Simulation summary

## Sb<sub>2</sub>SiWO<sub>8</sub> in Pm
rev-vdW-DF2 results
calculated direct gap E<sub>g</sub>,dir: 2.187 eV

## GeSi3O8 in C2, +1% biaxial strain in the (100) plane
DFT (PBEsol) results
calculated direct gap E<sub>g</sub>,dir: 4.937 eV

## In3P2As in Imm2
DFT (LDA) results
calculated direct gap E<sub>g</sub>,dir: 0.165 eV

## TiSn2S6 in P-3m1, at 3 GPa
hybrid DFT (HSE06) results
calculated direct gap E<sub>g</sub>,dir: 1.205 eV

## ZrP<sub>2</sub>S<sub>6</sub> in Fdd2, -2.4% biaxial strain in the (100) plane
DFT (PBEsol) results
calculated direct gap E<sub>g</sub>,dir: 2.092 eV

## GaAlN<sub>2</sub> in P3m1, -1% uniaxial strain along [1-100]
DFT (PBE) results
calculated direct gap E<sub>g</sub>,dir: 2.869 eV

## Hf4SO7 in P1, -1% uniaxial strain along [010]
HSE06@PBE results
calculated direct gap E<sub>g</sub>,dir: 4.920 eV

## Mg<sub>2</sub>Cd<sub>3</sub>ZnTe<sub>6</sub> in C222, +1% uniaxial strain along [100], other dimensions held
HSE06@PBE results
calculated direct gap E<sub>g</sub>,dir: 1.940 eV

## wurtzite lithium chloride, +4.5% shear strain between [0001] and [11-20]
DFT (LDA) results
calculated direct gap E<sub>g</sub>,dir: 5.722 eV
experiment: unstrained LiCl (NaCl structure, Fm-3m): band gap 9.4 eV

## 3C-germanium carbide
HSE06+D3(BJ)-ATM results
calculated direct gap E<sub>g</sub>,dir: 4.271 eV

## Bi<sub>5</sub>Sb<sub>3</sub>Se<sub>12</sub> in Pm, +5.4% shear strain between [100] and [010]
r2SCAN+rVV10 results
calculated direct gap E<sub>g</sub>,dir: 1.159 eV

## BeBrCl in Ima2, +1% uniaxial strain along [001]
HSE06@PBE results
calculated direct gap E<sub>g</sub>,dir: 7.039 eV